Computed values

W2ScNaO8 (I-4, #82) was studied in MS-B86bl, where its formation energy per atom equals -2.26 eV atom⁻¹.